Computed values

Compound & Case & Theory & P–H bond length [Å] & Phosphorus–phosphorus distance [Å] \\
\hline
gaseous P2H4 & name: diphosphane & ωB97X-D3(BJ) & 1.414 & 2.198 \\